First-principles data

We ran r²SCAN on ScZrCoPt [F-43m] and found that its minimum scandium–cobalt bond distance d_min is 2.83 Å, its minimum scandium–platinum bond distance d_min is 2.83 Å and its minimum zirconium–cobalt bond distance d_min is 2.83 Å.
When Ni9VZr2 [P4/mmm, #123] is calculated with r²SCAN, the NN Ni–Ni separation is 2.50 Å, the minimum vanadium–nickel bond distance d_min is 2.50 Å and the minimum zirconium–nickel bond distance d_min is 2.59 Å.
We ran r2SCAN+U on UKBr5 [C2/c, #15] and found that its minimum uranium–bromine bond distance d_min is 2.72 Å and its minimum potassium–bromine bond distance d_min is 3.32 Å.
We ran r²SCAN on Zr8C3N4 [C2/m, #12] and found that its minimum zirconium–nitrogen bond distance d_min is 2.26 Å and its minimum zirconium–carbon bond distance d_min is 2.31 Å.
When BeHCl [Cmc21, #36] is calculated with r2SCAN+rVV10, the minimum beryllium–hydrogen bond distance d_min is 1.42 Å and the minimum beryllium–chlorine bond distance d_min is 2.02 Å.
We ran r2SCAN+rVV10 on diindium pentatelluride(II) and found that its minimum indium–tellurium bond distance d_min is 2.74 Å and its NN Te–Te separation is 2.91 Å.
We ran r2SCAN+U on CoLiP2O7 [P1, #1] and found that its minimum phosphorus–oxygen bond distance d_min is 1.50 Å, its minimum cobalt–oxygen bond distance d_min is 1.96 Å and its minimum lithium–oxygen bond distance d_min is 2.04 Å.
When Ag3CuCa3 [C2/m, #12] is calculated with r²SCAN, the minimum copper–silver bond distance d_min is 2.58 Å, the NN Ag–Ag separation is 2.80 Å, the minimum calcium–copper bond distance d_min is 3.07 Å and the minimum calcium–silver bond distance d_min is 3.08 Å.
We ran r²SCAN on PbAl12O19 [P63/mmc] and found that its minimum aluminum–oxygen bond distance d_min is 1.76 Å and its minimum lead–oxygen bond distance d_min is 2.76 Å.
We ran r2SCAN+rVV10 on ZnBa2AsP [Pmmn, #59] and found that its minimum zinc–arsenic bond distance d_min is 2.43 Å, its minimum zinc–phosphorus bond distance d_min is 2.45 Å and its minimum barium–arsenic bond distance d_min is 3.28 Å.
We ran r2SCAN+U on Ni3Mn3Te2O16 [Cm] and found that its minimum manganese–oxygen bond distance d_min is 1.85 Å, its minimum nickel–oxygen bond distance d_min is 1.86 Å and its minimum tellurium–oxygen bond distance d_min is 1.89 Å.
We ran r²SCAN on NbMn2Ni9 [P4/mmm] and found that its minimum manganese–nickel bond distance d_min is 2.49 Å, its NN Ni–Ni separation is 2.51 Å and its minimum niobium–nickel bond distance d_min is 2.54 Å.